PET-OMat-S (machine-learned potential) gives the neutral Na$_\text{i}$ defect in sodium gadolinium sulfide (space group R$\bar{3}$m, rhombohedral) (28-atom supercell, referenced to the pure elements) a formation energy of 0.65 eV.
HSE06 gives the neutral V$_\text{O}$ defect in Ra$_2$ScPtO$_6$ (space group Fm$\bar{3}$m, cubic) (40-atom supercell, referenced to the pure elements) (remark: doubtful: it includes the strain energy of another functional's geometry) a formation energy of 0.83 eV.
optB88-vdW predicts that the neutral V$_\text{Zn}$ defect (site 3 of 3) in La$_2$AgZn$_4$Ge$_3$ (space group P$\bar{4}$m2, tetragonal) (30-atom supercell, referenced to the pure elements) (remark: doubtful: it includes the strain energy of another functional's geometry) has a formation energy of 0.42 eV.
r²SCAN gives the neutral V$_\text{Hf}$ defect in ScHfAl$_4$ (space group F$\bar{4}$3m, cubic) (48-atom supercell, referenced to the pure elements) a formation energy of 2.56 eV.
r²SCAN predicts that the neutral H$_\text{i}$ defect in willemite-II silicon nitride (space group I$\bar{4}$3d, cubic) (supercell size: 28 atoms, chemical potential limit: N-rich) has a formation energy of 3.73 eV.
mBEEF predicts that the neutral V$_\text{Hf}$ defect (site 4 of 4) in Hf$_4$NbC$_2$N$_3$ (space group Cm, monoclinic) (30-atom supercell, referenced to the pure elements) (remark: doubtful: it includes the strain energy of another functional's geometry) has a formation energy of 3.58 eV.
HSE06 gives the neutral F$_\text{i}$ defect in Sn$_2$PtSe$_6$ (space group P$\bar{3}$1m, trigonal) (27-atom supercell, referenced to the pure elements) (remark: doubtful: it includes the strain energy of another functional's geometry) a formation energy of -0.53 eV.
r²SCAN predicts that the neutral Tl$_\text{i}$ defect in AgTlS (space group Pnma, orthorhombic) (24-atom supercell, referenced to the pure elements) has a formation energy of 1.43 eV.
r²SCAN predicts that the neutral Te$_\text{Se}$ defect (site 2 of 2) in KTlTeSe$_4$ (space group Cm, monoclinic) (28-atom supercell, referenced to the pure elements) has a formation energy of 0.19 eV.
PBEsol gives a neutral Rh-on-Si antisite in MgRhSi2 (space group Cmcm) (32-atom cell, from the pure elements) a formation energy of 0.26 eV.
rVV10 gives the neutral V$_\text{In}$ defect (site 3 of 3) in In$_3$Ga$_5$TeSe$_7$ (space group P3m1, trigonal) (48-atom supercell, referenced to the pure elements) a formation energy of 2.02 eV.
HSE06 gives the neutral V$_\text{Si}$ defect (next to 4 Ir and 5 Ni) in IrNi$_3$Si$_2$ (space group Pmc2$_1$, orthorhombic) (24-atom supercell, referenced to the pure elements) (remark: doubtful: it includes the strain energy of another functional's geometry) a formation energy of 3.74 eV.
mBEEF predicts that neutral antisite Cu on the Sr sublattice (Cu_Sr) in alpha-Sr2CuB2O6 (44-atom cell, μi = μi(pure element)) (remark: doubtful: it includes the strain energy of another functional's geometry) has a formation energy of 6.74 eV.
HSE06 gives the neutral V$_\text{Te}$ defect in MgPd$_5$Te (space group P4/mmm, tetragonal) (28-atom supercell, referenced to the pure elements) (remark: doubtful: it includes the strain energy of another functional's geometry) a formation energy of 3.73 eV.
SevenNet-l3i5 (machine-learned potential) gives the neutral Va$_\text{Si}$ defect in V$_6$AuSi (space group Pm$\bar{3}$, cubic) (32-atom supercell, referenced to the pure elements) a formation energy of 3.97 eV.
r2SCAN+D3(BJ)-ATM predicts that the neutral V$_\text{C}$ defect (site 2 of 3) in Hf$_3$Ta$_2$C$_5$ (space group C2/m, monoclinic) (30-atom supercell, referenced to the pure elements) has a formation energy of 1.15 eV.